{"compound": "Ba5Ga5Sn", "space_group": "P-6m2", "method": "optPBE-vdW", "remark": "doubtful", "electronic density of states near the Fermi level (within about 0.4 eV) [states/eV per atom]": 0.423}
{"compound": "NbMo3S8", "system": "V_Mo× (site 3 of 3) in a sheet, calculated in a cell of 36 atoms", "method": "rMS-RPBEl", "electronic density of states near the Fermi level (within about 0.4 eV) [states/eV per atom]": 0.383}
{"compound": "NbZn2Ga", "space_group": "P4/mmm", "system": "Al_Ga, on 1 of 8 sublattice sites", "method": "r²SCAN", "electronic density of states near the Fermi level (within about 0.4 eV) [states/eV per atom]": 0.214}
{"compound": "Zr6PdBi2", "space_group": "P31m", "method": "r²SCAN+SOC", "electronic density of states near the Fermi level (within about 0.4 eV) [states/eV per atom]": 0.696}
{"compound": "RuAl6Si2", "space_group": "P31m", "method": "LDA", "electronic density of states near the Fermi level (within about 0.4 eV) [states/eV per atom]": 0.306}
{"compound": "Mg2CeSi2", "space_group": "P4/mmm", "method": "GGA-PBEsol", "remark": "doubtful: the average over energy may be far from the value at the Fermi level itself, and can even change the other way", "electronic density of states near the Fermi level (within about 0.4 eV) [states/eV per atom]": 1.807}
{"compound": "ZrAg2In", "space_group": "P4mm", "system": "Zr_Ag× (12-fold site), calculated in a cell of 32 atoms", "method": "GGA-PBEsol", "electronic density of states near the Fermi level (within about 0.4 eV) [states/eV per atom]": 0.624}
{"compound": "HfSe3", "space_group": "P2_1/m", "system": "Mg_Hf, on 1 of 8 sublattice sites", "method": "HSE", "electronic density of states near the Fermi level (within about 0.4 eV) [states/eV per atom]": 0.251}
{"compound": "CaPt2GaSi", "space_group": "Cmme", "method": "GGA-PBEsol", "electronic density of states near the Fermi level (within about 0.4 eV) [states/eV per atom]": 0.521}
{"compound": "IrRh2Zn", "space_group": "I4/mmm", "method": "LDA", "electronic density of states near the Fermi level (within about 0.4 eV) [states/eV per atom]": 0.851}
{"compound": "ordered Si0.5Sn0.5", "space_group": "Fmmm", "system": "V_Sn×, calculated in a cell of 32 atoms", "method": "GGA-PBEsol", "electronic density of states near the Fermi level (within about 0.4 eV) [states/eV per atom]": 0.244}
{"compound": "CoAl5", "space_group": "I4/mcm", "system": "Cu substituting for Co, 1 in 4", "method": "GGA-PBEsol", "electronic density of states near the Fermi level (within about 0.4 eV) [states/eV per atom]": 0.325}
{"compound": "A15 Cr3Rh", "system": "chromium-site vanadium, on 1 of 24 sublattice sites", "method": "GGA-PBEsol", "electronic density of states near the Fermi level (within about 0.4 eV) [states/eV per atom]": 1.403, "degree of spin polarisation around EF [%]": 0.19}
{"compound": "Sr2Au3Ga4Bi", "space_group": "P-4m2", "system": "V_Ga× (site 1 of 3), calculated in a cell of 30 atoms", "method": "GGA-PBEsol", "remark": "doubtful: it relaxed to a cell whose proportions differ from the given one's by over 8%", "electronic density of states near the Fermi level (within about 0.4 eV) [states/eV per atom]": 0.435}
{"compound": "Ti2Ag", "space_group": "I4/mmm", "system": "Cd substituting for Ti, 1 in 18", "method": "HSE", "electronic density of states near the Fermi level (within about 0.4 eV) [states/eV per atom]": 0.431}
{"compound": "HfZr6N7", "space_group": "C2/m", "system": "neutral Zr vacancy (site 1 of 3), 28-atom cell", "method": "optB88-vdW", "electronic density of states near the Fermi level (within about 0.4 eV) [states/eV per atom]": 0.287}
{"compound": "Ni2CuAl4", "space_group": "Cm", "method": "AM05", "electronic density of states near the Fermi level (within about 0.4 eV) [states/eV per atom]": 0.420}
{"compound": "Nb2Mo3N5", "space_group": "P-6m2", "system": "S_N (site 3 of 3), on 1 of 20 sublattice sites", "method": "HSEsol", "electronic density of states near the Fermi level (within about 0.4 eV) [states/eV per atom]": 0.310}
{"compound": "YZr2Pt9", "space_group": "P4/mmm", "method": "OFR2", "electronic density of states near the Fermi level (within about 0.4 eV) [states/eV per atom]": 0.364}
{"compound": "ScAu2Zn", "space_group": "Fm-3m", "method": "BEEF-vdW", "electronic density of states near the Fermi level (within about 0.4 eV) [states/eV per atom]": 0.542}
{"compound": "Sc4InN3", "space_group": "P6_3/mmc", "system": "Ta_Sc (3-fold site), on 1 of 24 sublattice sites", "method": "MVS", "electronic density of states near the Fermi level (within about 0.4 eV) [states/eV per atom]": 0.237}
{"compound": "MgCu2", "space_group": "P63/mmc", "system": "Ag substituting for Mg, 1 in 12", "method": "r²SCAN+rVV10", "electronic density of states near the Fermi level (within about 0.4 eV) [states/eV per atom]": 0.357}
{"compound": "La2Pt3Ga4Al", "space_group": "P-4m2", "system": "Ba_La, on 1 of 8 sublattice sites", "method": "r²SCAN", "electronic density of states near the Fermi level (within about 0.4 eV) [states/eV per atom]": 0.532}
{"compound": "UReB4", "space_group": "Cmmm", "system": "Hf substituting for U, 1 in 4", "method": "HSE", "electronic density of states near the Fermi level (within about 0.4 eV) [states/eV per atom]": 0.300}
{"compound": "Li2RhAl", "space_group": "F-43m", "method": "LAK", "electronic density of states near the Fermi level (within about 0.4 eV) [states/eV per atom]": 0.294}
{"compound": "Nb6NiAu", "space_group": "Pm-3", "system": "V_Au×, calculated in a cell of 32 atoms", "method": "HSE", "electronic density of states near the Fermi level (within about 0.4 eV) [states/eV per atom]": 0.884}
{"compound": "Co2PdAl3", "space_group": "P4/mmm", "method": "HSE", "electronic density of states near the Fermi level (within about 0.4 eV) [states/eV per atom]": 0.180}
{"compound": "ZrPtPdIn", "space_group": "F-43m", "system": "V_Pd×, calculated in a cell of 32 atoms", "method": "GGA-PBEsol", "electronic density of states near the Fermi level (within about 0.4 eV) [states/eV per atom]": 0.593}
{"compound": "MgZr5In6", "space_group": "P-1", "system": "V_Zr× (next to 8 In, 1 Mg and 3 Zr), calculated in a cell of 24 atoms", "method": "GGA-PBEsol", "electronic density of states near the Fermi level (within about 0.4 eV) [states/eV per atom]": 0.598}
{"compound": "Ti4W4C5", "space_group": "R3m", "method": "SCAN+rVV10", "electronic density of states near the Fermi level (within about 0.4 eV) [states/eV per atom]": 0.438}
{"compound": "La2CuGa4Al3", "space_group": "P-4m2", "method": "r²SCAN+rVV10", "remark": "doubtful: the average over energy may be far from the value at the Fermi level itself, and can even change the other way", "electronic density of states near the Fermi level (within about 0.4 eV) [states/eV per atom]": 0.277}
{"compound": "C15 NbCr2", "system": "Cu_Nb, on 1 of 8 sublattice sites", "method": "HSE", "electronic density of states near the Fermi level (within about 0.4 eV) [states/eV per atom]": 0.518}